Within LAK on r2SCAN geometries, an O atom (bonded to 1 In and 3 Zn; 3.38 Å from the defect) at an O vacancy (charge +2; the missing O was bonded to 1 In, 1 Ga and 1 Zn; nearest metals Ga at 2.1 Å, In at 2.5 Å, Zn at 2.5 Å, In at 3.3 Å and Ga at 3.4 Å) in low-density amorphous structure of InGaZnO4 at 4.75 grams per cubic centimetre (remark: such values missed their lab check; a learned potential made the glass) is found to have a quadrupole coupling C_Q of ¹⁷O of -1.35 MHz.